First-principles data

| compound | space group | system | functional | result |
|---|---|---|---|---|
| Pd8AuZn2 | Immm | Ni substituting for Zn, 1 in 6 | GGA-PBEsol | a 4.034 Å; b-axis lattice constant 6.842 Å; c-axis length 11.86 Å; mean distance between the dopant and its 10 nearest neighbours 2.593 Å; ΔV_atom/V_atom -0.360 % |
| Zr4PdAu | P4/mmm, tetragonal | - | r²SCAN | a 3.308 Å; c-axis length 11.28 Å; D_calc 8.987 g cm⁻³; average nearest-neighbour interatomic distance 2.943 Å; Zr–neighbour distance averaged over the 13 closest atoms 3.159 Å |
| phi-AgIn2 | I4/mcm | Bi substituting for Ag, 1 in 8 | r²SCAN | a 6.971 Å; c-axis length 5.807 Å; mean distance between the dopant and its 10 nearest neighbours 3.148 Å; ΔV_atom/V_atom 4.778 % |
| La2AgCu3As4 | C222, orthorhombic | - | r²SCAN | a 6.245 Å; b-axis lattice constant 6.273 Å; c-axis length 9.868 Å |
| Sc2Rh6B | Fm-3m, cubic | - | r²SCAN | a 7.965 Å; D_calc 9.442 g cm⁻³; average nearest-neighbour interatomic distance 2.227 Å; shortest nearest-neighbor distance 2.058 Å |
| RuIr3Si2 | Pmc2_1, orthorhombic | nickel dopant on a silicon site (NiSi) (10-fold site), 6.25% Ni-doped | r²SCAN | a 3.990 Å; b-axis lattice constant 7.568 Å; c-axis length 5.285 Å; mean distance between the dopant and its 10 nearest neighbours 2.604 Å; ΔV_atom/V_atom -0.186 % |
| SnHg3Se4 | I-42m | Al substituting for Sn, 1 in 4 | r²SCAN | a 6.257 Å; c-axis length 12.58 Å; mean distance between the dopant and its 4 nearest neighbours 2.449 Å; ΔV_atom/V_atom -2.453 % |
| PbGeI4 | C2/m | Al substituting for Pb, 16.7% Al | r2SCAN+rVV10 | a 14.22 Å; b-axis lattice constant 4.346 Å; c-axis length 7.593 Å; mean distance between the dopant and its 6 nearest neighbours 2.964 Å; ΔV_atom/V_atom -1.531 % |
| MnFe2Si | Fm-3m, cubic | tin dopant on a manganese site (SnMn), sublattice concentration 1/8 | GGA-PBEsol | a 5.562 Å; mean distance between the dopant and its 8 nearest neighbours 2.476 Å; ΔV_atom/V_atom 2.318 % |
| wurtzite indium(III) arsenide | P6_3mc, hexagonal | tantalum dopant on an indium site (TaIn), sublattice concentration 1/18 | r²SCAN | a 4.310 Å; c-axis length 7.080 Å; mean distance between the dopant and its 4 nearest neighbours 2.540 Å; ΔV_atom/V_atom -0.001 % |
| La4Ag3Cu | P4/mmm, tetragonal | - | r²SCAN | a 3.767 Å; c-axis length 15.12 Å; D_calc 7.297 g cm⁻³; average nearest-neighbour interatomic distance 3.245 Å; Cu–neighbour distance averaged over the 8 closest atoms 3.176 Å |
| Y4Ir2Pd | R-3m, rhombohedral | zirconium dopant on an yttrium site (ZrY) (7-fold site), sublattice concentration 1/16 | r²SCAN | a 4.816 Å; c-axis length 23.65 Å; mean distance between the dopant and its 7 nearest neighbours 2.858 Å; ΔV_atom/V_atom -0.765 % |